r2SCAN+rVV10 predicts that the reaction Hf* + 4 F* + CH4(g) → Hf vacancy + HfF3(CH3)(g) + HF(g) at a top Hf atom (originally bonded to 6 F) on glassy HfOF$_2$ (cell area 1.39 nm²) (remark: this method missed its lab check on which materials etch; one site of one small amorphous model) has an overall energy of reaction per atom etched of 5.23 eV.

transition-state theory on RPBE//r2SCAN+rVV10 gives the etch step HCl(g) → Cl (on 3 Cu) + H (on 3 Cu) (HCl breaking its H-Cl bond) on Cu (111) surface, no adsorbates (cell area 0.88 nm²) (remark: not checked against measurements) a log10 of the reaction rate per free site (s⁻¹) from the gas at 1 Torr and 25 °C of -4.0, a log10 of the reaction rate per free site (s⁻¹) from the gas at 1 Torr and 250 °C of -0.7 and a log10 of the reaction rate per free site (s⁻¹) from the gas at 1 Torr and 600 °C of 1.2.

harmonic transition-state theory on r2SCAN+rVV10//rev-vdW-DF2 predicts that the reaction Ru(C6H6)(chd)* → Ru(cyclo[CH2CHCHCHCHCH])(C6H6)* + H* on Ru(0001) precovered with 7.5 O per nm² (1.59 nm² cell, chd: 1,3-cyclohexadiene) (remark: the same calculation in rev-vdW-DF2 missed its lab check on clean surfaces' barriers; any barrier to entering the layer is left out; may be too fast, as any rise to the separated fragments isn't counted) has a log10 of the reactive sticking coefficient at 300 °C, neglecting site blocking by the layer of -0.7.

HSE06 on r2SCAN+rVV10 geometries predicts that a freestanding (011)-oriented ZrO$_2$ thin film 8 cation layers thick, cut from the ferroelectric orthorhombic Pca2_1 phase (polar along c, 1 × (2 N in place of 3 O) on each face of the 38 Å² cell) (remark: not checked against measurements; it may have no barrier to the lower form; only metastable; the k-mesh can miss a band edge) has a χ (bulk CBM, P⁺ surface) of 0.86 eV and a bulk-based EA of the negatively polarized surface of 1.90 eV.